Computed values

At the GGA-PBEsol level, the band of the symmetric C-H stretch of CH3 bonded to Si (the lower in wavenumber of 2 such; one mode per cell) at the reacting site after the step SiMe3Cl → SiMe3* + Cl* on pristine m-HfO2(-111) surface (1.3 nm² cell) (remark: such values missed their lab check in r2SCAN+rVV10; the product may have lower forms) shows a harmonic wavenumber of 2894 cm-1.

At the GGA-PBEsol level, Ni_Ga in wurtzite gallium nitride [P6_3mc] (charge -1, 2 unpaired electrons) (remark: from a small supercell, whose images affect the defect strongly; sensitive to a small gap between the defect's levels; one k-point may split these falsely by several percent) shows an on-site force constant of Ni (softest direction) of 8.8 eV/Å², an on-site force constant of Ni (intermediate direction) of 9.5 eV/Å² and an on-site force constant of Ni (stiffest direction) of 11.4 eV/Å².